DFT results

- cubic SrSm2O4 (strontium samarium oxide) in Fd-3m: DFT-r2SCAN (remark: without LO-TO splitting) highest phonon wavenumber at q = 0 (without LO–TO splitting) 537 cm⁻¹
- Y2Te3 in Fddd, (001) surface: DFT-r2SCAN surface energy σ 0.4 J/m^2
- SnSbTe3 in P21/m: HSE06 with spin-orbit coupling Eg (HSE06+SOC) 0.00 eV, topologically nontrivial band gap calculated with HSE06 0.00 eV
- tetragonal Al2CuAgSe4 in I-42m: DFT-HSE06 phonon thermal conductivity along a at 300 K from the BTE with HSE06 force constants 3.01 W/(m K), lattice thermal conductivity along the b axis at 300 K from the Boltzmann transport equation with HSE06 3.01 W/(m K), BTE-predicted c-direction phonon thermal conductivity κph at 300 K in HSE06 2.21 W/(m K), phonon mean free path at which the normalized cumulative κL reaches 0.5 (BTE with HSE06, T = 300 K) 50.4 nm, mean phonon thermal conductivity κph at 300 K for isotopically pure material (Boltzmann transport, HSE06) 2.76 W/(m K), 4ph share of the total scattering rate of heat-carrying phonons at 300 K (HSE06 phonon BTE) 20.3 %
- Pd4Cu3 in C2/m, (20-1) surface: DFT-r2SCAN surface energy σ 1.6 J/m^2
- tetragonal ZnCo4 in I4/m: DFT-r2SCAN density ρ 8.89 g/cm^3, decomposition energy (negative if stable) 63 meV atom⁻¹, cohesive energy of the solid 4.04 eV/atom
- hexagonal NiCsI3 in P63/mmc: DFT-r2SCAN density ρ 4.93 g/cm^3, decomposition energy (negative if stable) -1 meV atom⁻¹, cohesive energy of the solid 2.74 eV/atom
- Pb3SiO8 in Immm: DFT-r2SCAN formation enthalpy -1.3 eV/atom
- tetragonal Pr5GeSi2 in I4/mcm: DFT-r2SCAN average volume per atom 28 A^3/atom
- Hf2SnN MAX phase in P63/mmc: DFT (LDA) magnetic moment per atom 0.0 μB/atom
- cubic Pd7Te in Fm-3m, (100) slab: DFT-r2SCAN surface energy σ 1.3 J/m^2
- tetragonal IrMnO4 in I41md, transition: Néel: HSE06 fit to orders, Monte Carlo T_N from exchange constants fitted to HSE06 energies of spin configurations 175 K